{"formula": "ScNi2B2C", "sg": "I4/mmm", "case": "(100) surface, 5.0 Å film", "xc": "SevenNet-0 (machine-learned potential)", "surface energy per unit area [J m⁻²]": 1.73}
{"formula": "Y8ZnAl2", "sg": "P-1, No. 2", "xc": "HSE06", "electronic density of states near the Fermi level (within about 0.4 eV) [states/eV per atom]": 0.768}
{"formula": "Zr5TaN6", "sg": "Pm, No. 6", "xc": "WC", "electronic density of states near the Fermi level (within about 0.4 eV) [states/eV per atom]": 0.318}
{"formula": "LaYCu2", "sg": "P4/mmm", "case": "neutral La vacancy, 32-atom cell", "xc": "r2SCAN", "mean outward displacement of first-shell atoms from the defect site [Å]": 0.171, "displacement d_max of the most displaced host atom [Å]": 0.460}
{"formula": "Fe3Co5", "sg": "I4/mmm", "xc": "PBEsol", "remark": "doubtful: the cell and its end members may not have kept one structure", "ΔE_mix vs. Fm-3m Fe and Fm-3m Co [meV per atom]": 12.27}
{"formula": "In2Al3GaN6", "sg": "Pm, No. 6", "xc": "PET-MAD-S 1.6+D3(BJ) (machine-learned potential)", "K0 [GPa]": 182}
{"formula": "half-Heusler TmNiSb", "case": "(1 1 0) facet, film 6.6 angstroms in thickness", "xc": "PBEsol", "nearest-neighbor distance averaged over all atoms [Å]": 2.610, "film thickness t from the outermost nuclear positions [Å]": 4.612, "minimum distance between any two atoms [Å]": 2.560}
{"formula": "WMoRu5Ir", "sg": "Amm2", "xc": "PBEsol", "cell volume per atom [Å3/atom]": 13.9}
{"formula": "In5NP2As2", "sg": "Cm, No. 8", "case": "(0 1 0) facet, film 8.2 angstroms in thickness", "xc": "r2SCAN", "ionization potential (IP) [eV]": 5.31}
{"formula": "Ba3HfFe2O9", "sg": "P-3m1, No. 164", "case": "neutral iron vacancy, 30-site supercell, all Δμ = 0 relative to the elemental phases", "xc": "PBEsol", "formation energy [eV]": 6.08}
{"formula": "In3GaN2As2", "sg": "Amm2, No. 38", "case": "neutral nitrogen-on-arsenic antisite, cell size N_atoms = 32", "xc": "r2SCAN", "mean outward displacement of first-shell atoms from the defect site [Å]": -0.340, "displacement d_max of the most displaced host atom [Å]": 0.360}
{"formula": "CaIr2SiGe", "sg": "I4mm, No. 107", "case": "neutral iridium vacancy, cell size N_atoms = 25", "xc": "SCAN", "electronic density of states near the Fermi level (within about 0.4 eV) [states/eV per atom]": 0.317}
{"formula": "FeIrPt6", "sg": "C2/m, No. 12", "case": "cobalt replacing iron, 1 out of 4", "xc": "PBEsol", "length of lattice vector a [Å]": 5.453, "cell parameter along the b axis [Å]": 5.453, "c-axis length [Å]": 8.269, "mean dopant-site bond length (CN = 12) [Å]": 2.691, "per-atom volume change ΔV/V0 [%]": -0.186}
{"formula": "ZnO", "sg": "P3m1", "case": "Ga substituting for Zn (site 6 of 6), 1 in 18", "xc": "PET-OMat-S+D3(BJ) (machine-learned potential)", "substitution energy E_sub [eV]": -0.20}
{"formula": "FeB-type ZrGe", "case": "(1 1 0) facet, film 5.1 angstroms in thickness", "xc": "r²SCAN+D3(BJ)", "WF [eV]": 4.03}
{"formula": "NbSn3S7Se", "sg": "P3m1, No. 156", "case": "indium replacing tin (site 3 of 3), 1 out of 9", "xc": "rVV10", "substitution energy E_sub [eV]": 0.53}
{"formula": "pyroxene CaZnGe2O6", "case": "(0 0 1) facet, film 7.9 angstroms in thickness", "xc": "r2SCAN", "surface energy per unit area [J m⁻²]": 0.91}
{"formula": "NbCoSi", "sg": "P4/nmm", "case": "(001) surface, 12.3 Å film", "xc": "MACE-MPA-0 (machine-learned potential)", "surface energy per unit area [J m⁻²]": 2.36}
{"formula": "LaAs2", "sg": "P21/c, No. 14", "case": "(0 0 1) facet, film 5.1 angstroms in thickness", "xc": "PET-MAD-S 1.6 (machine-learned potential)", "surface energy per unit area [J m⁻²]": 0.99}
{"formula": "RbMgSb", "sg": "P4/nmm, No. 129", "xc": "HSE06", "computed maximum bandgap in the neighbourhood of the Fermi energy [eV]": 1.628, "computed highest occupied to lowest unoccupied eigenvalue gap [eV]": 1.628}
{"formula": "TaW3S2Se6", "sg": "Pm, No. 6", "case": "arsenic replacing selenium (site 5 of 6), 1 out of 12", "xc": "r²SCAN+D3(BJ)", "substitution energy E_sub [eV]": 1.50}
{"formula": "Zr6CI12", "sg": "R-3, No. 148", "case": "chlorine replacing iodine (3-fold site), 1 out of 24", "xc": "LDA", "remark": "doubtful: it includes the strain energy of another functional's geometry", "substitution energy E_sub [eV]": -0.76}
{"formula": "ScAuAl", "sg": "P-62c, No. 190", "case": "neutral aluminum vacancy, cell size N_atoms = 36", "xc": "PBEsol", "mean outward displacement of first-shell atoms from the defect site [Å]": -0.019, "displacement d_max of the most displaced host atom [Å]": 0.122}
{"formula": "CaAl2Se4", "case": "(100) film, about 7 Å thick (on the ordered crystal's own axes), with S for the outermost Se", "xc": "HISS", "ionization potential (IP) [eV]": 7.40}
{"formula": "CaVF4", "sg": "I41md, No. 109", "xc": "HSE06", "length of lattice vector a [Å]": 7.088, "c-axis length [Å]": 6.792}
{"formula": "Si2C", "sg": "P2/m, No. 10", "case": "neutral carbon vacancy (next to 1 C), supercell size: 24 atoms, chemical potential limit: Si-rich", "xc": "LAK", "remark": "doubtful: it includes the strain energy of another functional's geometry", "formation energy [eV]": 3.72}
{"formula": "NbS", "sg": "P-3m1, No. 164", "case": "titanium replacing niobium, 1 out of 18", "xc": "r²SCAN+SOC", "substitution energy E_sub [eV]": -1.18}
{"formula": "Hf3TaSiC", "sg": "Aem2, No. 39", "xc": "PBEsol", "electronic density of states near the Fermi level (within about 0.4 eV) [states/eV per atom]": 0.429, "GH [GPa]": 121.8, "VRH-averaged elastic modulus E [GPa]": 298.8, "isotropic Poisson ratio (VRH)": 0.226, "longitudinal sound speed in the polycrystalline material [km s⁻¹]": 5.074, "vt (polycrystal) [km s⁻¹]": 3.018}
{"formula": "Mg8Ga", "sg": "I4/mmm, No. 139", "xc": "MACE-MPA-0 (machine-learned potential)", "GH [GPa]": 15.10, "VRH-averaged elastic modulus E [GPa]": 39.82, "elastic stiffness coefficient c11 [GPa]": 59.74, "elastic stiffness coefficient c12 [GPa]": 20.10, "elastic stiffness coefficient c13 [GPa]": 30.31, "elastic stiffness coefficient c33 [GPa]": 48.74}
{"formula": "Zr2MoO6", "sg": "C2/m, No. 12", "xc": "r²SCAN+rVV10", "remark": "doubtful: it includes the strain energy of another functional's geometry", "E_f [eV atom⁻¹]": -3.20}
{"formula": "MgZn2O3", "sg": "P-3m1, No. 164", "case": "neutral oxygen vacancy (next to 6 Zn), cell size N_atoms = 24", "xc": "r2SCAN", "mean outward displacement of first-shell atoms from the defect site [Å]": -0.075, "displacement d_max of the most displaced host atom [Å]": 0.440}
{"formula": "AgHgSI", "sg": "P212121, No. 19", "case": "bromine replacing iodine, 1 out of 8", "xc": "r²SCAN+rVV10", "computed maximum bandgap in the neighbourhood of the Fermi energy [eV]": 1.751, "computed highest occupied to lowest unoccupied eigenvalue gap [eV]": 1.751}